DFT results

At the transition-state theory on HSE06-D3(BJ)//r2SCAN+rVV10 level, the reaction O-H* + Ru(EtCp)2 → O-Ru(EtCp)* + EtCpH (Ru(EtCp)2 = bis(ethylcyclopentadienyl)ruthenium) on amorphous WO<sub>3</sub> surface bearing 4.1 OH groups per square nanometer, a model of the native oxide on W metal (1.46 nm² slab cell, gas phase at 10 Pa) (remark: not checked against measurements; one patch of a glass that a learned potential made) shows an Arrhenius activation energy for desorption of the gaseous product at 250 °C of 1.08 eV and a common logarithm of k<sub>des</sub> in s⁻¹ for the volatile product at 250 °C of 9.2. According to transition-state theory on optB88-vdW//r2SCAN+rVV10, the reaction Mo(CO)6 → Mo(CO)5* + CO on Si(100)-(2×1) with two H per dimer, one on each dimer atom (1.18 nm² slab cell, gas phase at 10 Pa) (remark: not checked against measurements) has an Arrhenius activation energy for desorption of the gaseous product at 250 °C of 0.16 eV and a common logarithm of k<sub>des</sub> in s⁻¹ for the volatile product at 250 °C of 12.4. According to transition-state theory on optB88-vdW//r2SCAN+rVV10, the reaction O-H* + SiMe2(nBu)(NMe2) → O-SiMe2(nBu)* + HNMe2 (SiMe2(nBu)(NMe2) = butyl(dimethylamino)dimethylsilane) on a-Al<sub>2</sub>O<sub>3</sub> slab with 7.2 surface OH per nm² (2.22 nm² slab cell, gas phase at 10 Pa) (remark: not checked against measurements; one patch of a glass that a learned potential made; the slab has a lower form) has an Arrhenius activation energy for desorption of the gaseous product at 250 °C of 0.38 eV and a common logarithm of k<sub>des</sub> in s⁻¹ for the volatile product at 250 °C of 11.8. According to transition-state theory on r2SCAN+rVV10, the reaction [C2H5O]* + MoCl5 → Cl* + [C2H5O]MoCl4 at a full inhibitor layer of ethanol (bound by EtOH + OH* → C2H5O* + H2O; 5.6 per nm²), less one molecule per cell, on Cu<sub>2</sub>O(100) with 5.6 bridging OH/nm² (model of native copper oxide) (1.43 nm² slab cell, gas phase at 10 Pa) (remark: not checked against measurements; in the adsorbed product the ligand only bridges to the surface; other bonds change too; with estimated vibrations) has an Arrhenius activation energy for desorption of the gaseous product at 400 °C of 0.90 eV, a log10 A (s⁻¹) for desorption of the gaseous product at 400 °C of 19.0 and a common logarithm of k<sub>des</sub> in s⁻¹ for the volatile product at 400 °C of 12.2.